Computed values

[PBEsol ΔSCF on r²SCAN+rVV10 geometries] (110) surface of molybdenum with a 2×1 superstructure of oxygen in threefold hollows at half-monolayer coverage, F atom (in F3S; bonded to S; F-S 1.63 Å) of reacted SF6 (split into F3S (on O) and 3 × F (on Mo)), adsorbed at an areal density of 0.89/nm² (remark: its lab check passed, but had no case like this; other products may be lower): F 1s BE (vs. EF, one-point calibration to experiment) = 686.26 eV
[r²SCAN ΔSCF on r²SCAN+rVV10 geometries] gaseous hexafluorobutadiene (C4F6), F atom (bonded to C; F-C 1.35 Å; one of 2 alike), isolated gas-phase molecule: EB(F 1s) (E_vac = 0, calibrated to one experimental line) = 693.71 eV, F 1s BE shift (reference: F attached to H in HF vapor) = -0.60 eV, F 1s binding-energy shift excluding final-state relaxation, relative to F bound to H in gaseous HF = 1.25 eV, screening term in ΔEB(F 1s) relative to H-bound F in HF(g) = -1.85 eV
[LAK ΔSCF on r²SCAN geometries] a-HfO₂/a-SiO₂ between TiN(001) electrodes with 1.7 extra O atoms per nm², added F atom (bonded to 1 Si at 1.63 Å and 1 Ti at 2.23 Å with an angle of 158°; 2.1 Å into the amorphous SiO2 from the electrode's outer plane) at F on O's site (2.1 Å into the amorphous SiO2 from the electrode's outer plane) in a stack (remark: atoms' shifts narrowly missed their lab check; one small model of the interface; the oxide's binding energies are probably too high): F 1s BE (vs. EF, calibrated to one measured line) = 687.78 eV
[PBEsol ΔSCF on r²SCAN+rVV10 geometries] clean Si-Co-Si trilayer-terminated CoSi₂(111), F atom (bonded to C; one of 6 alike) of intact adsorbed hexafluoroacetylacetone (enol), adsorbed at an areal density of 0.91/nm² (remark: its lab check passed, but had no case like this): F 1s BE (vs. EF, one-point calibration to experiment) = 687.12 eV
[PBEsol ΔSCF on r²SCAN+rVV10 geometries] TiSi₂(001) (Strukturbericht C54, clean surface), F atom (bonded to Ti of the surface; one of 3 alike) of reacted ClF3 (split into Cl (on Ti) and 3 × F (on Ti)), adsorbed at an areal density of 0.64/nm² (remark: its lab check passed, but had no case like this; the thin slab distorts; the surface is metastable, as it has a lower form; other products may be lower): F 1s BE (vs. EF, one-point calibration to experiment) = 683.76 eV
[HSE06 ΔSCF on r²SCAN+rVV10 geometries] monoclinic HfO₂(1̄11) fluorinated to 18.3 F atoms/nm², surface F atom (bonded to 2 Hf; 0.1 Å above the adsorbate-free surface's top heavy atom; one of 2 alike) beside reacted F2 (split into 2 × F (on Hf)), adsorbed at an areal density of 0.76/nm² (remark: its lab check passed, but had no case like this; the surface is metastable, as it has a lower form; other products may be lower): F 1s XPS binding energy referred to the vacuum level of the surface before adsorption and calibrated to a single measured peak = 693.41 eV
[r²SCAN ΔSCF on r²SCAN+rVV10 geometries] Si(100)(2×1) with 0.5 ML OH and 0.5 ML H paired on each dimer, with OH confined to one side of the row, F atom (bonded to Si of the surface) of reacted NF3 (split into N (on Si) and 3 × F (on Si)), adsorbed at an areal density of 0.85/nm² (remark: other products may be lower): F 1s XPS binding energy referred to the vacuum level of the surface before adsorption and calibrated to a single measured peak = 689.83 eV
[RPBE ΔSCF on r²SCAN+rVV10 geometries] gaseous phosphorus trifluoride (PF3), F atom (bonded to P; one of 3 alike), isolated gas-phase molecule: EB(F 1s) (E_vac = 0, calibrated to one experimental line) = 693.90 eV, F 1s BE shift (reference: F attached to H in HF vapor) = -0.41 eV
[PBEsol ΔSCF on r²SCAN+rVV10 geometries] bare non-crystalline InGaZnO₄, F atom (bonded to Mo, and to Ga of the surface) of intact adsorbed MoF6, adsorbed at an areal density of 0.86/nm² (remark: its lab check passed, but had no case like this; one small patch, and a learned potential made the glass; partly dissociated, with a bond stretched by over 18%; a bond of the surface opens): F 1s XPS binding energy referred to the vacuum level of the surface before adsorption and calibrated to a single measured peak = 691.22 eV
[r²SCAN ΔSCF on r²SCAN+rVV10 geometries] clean c-TaN(100) with a distorted structure, F atom (bonded to Ta of the surface; one of 2 alike) of reacted CF4 (split into CF2 (on Ta) and 2 × F (on Ta)), adsorbed at an areal density of 0.65/nm² (remark: its lab check passed, but had no case like this; the thin slab distorts; the surface is metastable, as it has a lower form; the slab is probably too thin, so it may be 0.4 eV off; other products may be lower): F 1s BE (vs. EF, one-point calibration to experiment) = 684.29 eV
[r²SCAN ΔSCF on r²SCAN+rVV10 geometries] bixbyite-phase Y₂O₃ (111) surface after fluorination (9.3 × 10¹⁴ F atoms/cm²), surface F atom (bonded to 3 Y; 0.3 Å below the surface's top heavy atom; one of 15 alike) (remark: its lab check passed, but had no case like this; one of several forms of this termination): EB(F 1s) (E_vac = 0, calibrated to one experimental line) = 689.66 eV
[HSE06 ΔSCF on r²SCAN+rVV10 geometries] fluorinated α-Al2O3(0001), with 5.1 terminal F and 5.1 bridging F per nm², surface F atom (bonded to Al; level with the surface's top heavy atom; one of 7 alike) (remark: its lab check passed, but had no case like this): EB(F 1s) (E_vac = 0, calibrated to one experimental line) = 692.62 eV
[HSE06 ΔSCF on r²SCAN+rVV10 geometries] trimethylsilylated α-cristobalite SiO₂(101) (2.4 OSiMe3/nm², 2.4 OH/nm²), F atom (bonded to Si of the surface) of reacted XeF2 (split into Xe (with no bond to the surface), F (on Si) and CH3F (with CH3 from the slab, with no bond to the surface)), adsorbed at an areal density of 0.61/nm² (remark: its lab check passed, but had no case like this; one of several forms of this termination; other products may be lower): F 1s XPS binding energy referred to the vacuum level of the surface before adsorption and calibrated to a single measured peak = 691.16 eV
[PBEsol ΔSCF on r²SCAN+rVV10 geometries] clean (0001) surface of cobalt, F atom (in F4S; bonded to S; F-S 1.62 Å) of reacted SF6 (split into F4S (on Co) and 2 × F (on Co)), adsorbed at an areal density of 1.19/nm² (remark: its lab check passed, but had no case like this; other products may be lower): F 1s BE (vs. EF, one-point calibration to experiment) = 686.46 eV
[r²SCAN ΔSCF on r²SCAN+rVV10 geometries] clean (111) surface of iridium, F atom (bonded to Mo; F-Mo 1.84 Å; one of 2 alike) of intact adsorbed MoF6, adsorbed at an areal density of 0.98/nm² (remark: its lab check passed, but had no case like this; partly dissociated, with a bond stretched by over 18%): F 1s BE (vs. EF, one-point calibration to experiment) = 683.35 eV
[r²SCAN ΔSCF on r²SCAN+rVV10 geometries] hydroxylated monoclinic ZrO2(-111), with 4.5 bridging OH per nm², F atom (bonded to Zr of the surface; one of 2 alike) of reacted XeF2 (split into Xe (with no bond to the surface) and 2 × F (on Zr)), coverage 0.75 per nm² (remark: its lab check passed, but had no case like this; other products may be lower): F 1s XPS binding energy referred to the vacuum level of the surface before adsorption and calibrated to a single measured peak = 688.24 eV
[PBEsol ΔSCF on r²SCAN+rVV10 geometries] clean NiAl(110), F atom (bonded to Al of the surface) of adsorbed atomic F, adsorbed at an areal density of 1.08/nm² (remark: its lab check passed, but had no case like this): F 1s BE (vs. EF, one-point calibration to experiment) = 683.32 eV
[r²SCAN ΔSCF on r²SCAN+rVV10 geometries] TiN(111) covered by 2/3 ML O + 1/3 ML OH, both on the N sites that continue the bulk lattice, F atom (in HF, which has no bond to the surface; bonded to H; donating an H bond to O) of reacted hexafluorobutadiene (split into C4HF5 (with H from the slab, with no bond to the surface) and HF (with H from the slab, with no bond to the surface)), adsorbed at an areal density of 1.08/nm² (remark: its lab check passed, but had no case like this; an idealized termination; other products may be lower): F 1s BE (vs. EF, one-point calibration to experiment) = 685.41 eV
[r²SCAN ΔSCF on r²SCAN+rVV10 geometries] bare NiSi(010), in the setting Pnma, whose b is the shortest axis, F atom (bonded to C; one of 2 alike) of intact adsorbed CF2, coverage 0.89 per nm² (remark: its lab check passed, but had no case like this; the thin slab distorts; the surface is metastable, as it has a lower form; at best metastable, as a reacted form is lower; a bond of the surface opens): F 1s BE (vs. EF, one-point calibration to experiment) = 685.95 eV
[HSE06 ΔSCF on r²SCAN+rVV10 geometries] partially F-terminated AlN(0001) (three F to every four top Al atoms), surface F atom (bonded to Al; level with the adsorbate-free surface's top heavy atom; one of 5 alike) beside reacted AlCl3 (split into AlCl2 (on Al and F) and Cl (on Al)), adsorbed at an areal density of 1.00/nm² (remark: its lab check passed, but had no case like this; the slab has an unscreened polarization field; the slab's own field lowers the top's lines by roughly 0.55 eV against the substrate's; other products may be lower): F 1s XPS binding energy referred to the vacuum level of the surface before adsorption and calibrated to a single measured peak = 689.98 eV
[r²SCAN ΔSCF on r²SCAN+rVV10 geometries] clean (0001) surface of ruthenium, F atom (bonded to C, and to Ru of the surface) of intact adsorbed CH3F, adsorbed at an areal density of 0.99/nm² (remark: its lab check passed, but had no case like this): F 1s BE (vs. EF, one-point calibration to experiment) = 686.39 eV
[HSE06 ΔSCF on r²SCAN+rVV10 geometries] gaseous bis(hexafluoroacetylacetonato)palladium (Pd(hfac)2), F atom (bonded to C; one of 12 alike), isolated gas-phase molecule (remark: its lab check passed, but lacked some of these elements): EB(F 1s) (E_vac = 0, calibrated to one experimental line) = 694.32 eV, F 1s BE shift (reference: F attached to H in HF vapor) = 0.01 eV
[PBEsol ΔSCF on r²SCAN+rVV10 geometries] β-Si3N4(0001) with 6.0 NH2 and 6.0 NH per nm², F atom (bonded to W; one of 6 alike) of intact adsorbed WF6, coverage 0.67 per nm² (remark: its lab check passed, but had no case like this; less sure, as electrons probably drifted into a level that the hole pulls down): F 1s XPS binding energy referred to the vacuum level of the surface before adsorption and calibrated to a single measured peak = 689.58 eV
[HSE06 ΔSCF on r²SCAN+rVV10 geometries] hydroxylated w-ZnO(0001) with a bridging OH coverage of 5.6 nm⁻², F atom (in F5W; bonded to W, and to Zn of the surface) of the adsorbed product of the step O-H* + WF6 → O-WF5* + HF, adsorbed at an areal density of 0.92/nm² (remark: its lab check passed, but had no case like this; the slab has an unscreened polarization field; the slab's own field lowers the top's lines by roughly 0.2 eV against the substrate's; the product may have lower forms): F 1s XPS binding energy referred to the vacuum level of the surface before adsorption and calibrated to a single measured peak = 687.59 eV
[r²SCAN ΔSCF on r²SCAN+rVV10 geometries] clean RuAl(110), F atom (bonded to Al and Ru of the surface) of reacted XeF2 (split into Xe (on Ru), F (on Al) and F (on Al and Ru)), adsorbed at an areal density of 1.00/nm² (remark: its lab check passed, but had no case like this; other products may be lower): F 1s BE (vs. EF, one-point calibration to experiment) = 684.09 eV
[r²SCAN ΔSCF on r²SCAN+rVV10 geometries] pristine p(2×2)-reconstructed Ge(100) with buckled dimers, F atom (bonded to Ge of the surface; F-surface Ge 1.77 Å) of reacted XeF2 (split into Xe (with no bond to the surface) and 2 × F (on Ge)), adsorbed at an areal density of 0.78/nm² (remark: its lab check passed, but had no case like this; other products may be lower): F 1s XPS binding energy referred to the vacuum level of the surface before adsorption and calibrated to a single measured peak = 688.48 eV
[PBEsol ΔSCF on HSE06 geometries] 4H-SiC/SiO₂ heterostructure formed on the polar faces (model no. 3), added F atom (bonded to 1 Si at 1.60 Å; 0.9 Å into the amorphous SiO2 from the interface at the Si face (0001) of 4H-SiC) at a Si dangling bond (backed by three C) with added F (charge 0; 0.1 Å into the amorphous SiO2 from the interface at the Si face (0001) of 4H-SiC) in a stack (remark: atoms' shifts narrowly missed their lab check; one small model of the interface): F 1s CEBE (zero at EV of 4H-SiC, scale calibrated to one measured line) = 684.80 eV
[r²SCAN ΔSCF on r²SCAN+rVV10 geometries] clean (110) surface of tungsten, F atom (bonded to 2 W of the surface) of the adsorbed product of the step MoF6 → MoF5* + F*, adsorbed at an areal density of 0.88/nm² (remark: its lab check passed, but had no case like this; the product may have lower forms): F 1s BE (vs. EF, one-point calibration to experiment) = 684.33 eV
[r²SCAN ΔSCF on r²SCAN+rVV10 geometries] pristine anatase TiO₂(101), F atom (in F5Mo; bonded to Mo; F-Mo 1.81 Å; one of 2 alike) of reacted MoF6 (split into F5Mo (on O and Ti) and F (on Ti)), adsorbed at an areal density of 0.86/nm² (remark: its lab check passed, but had no case like this; other products may be lower; less sure, as electrons probably drifted into a level that the hole pulls down): F 1s XPS binding energy referred to the vacuum level of the surface before adsorption and calibrated to a single measured peak = 691.26 eV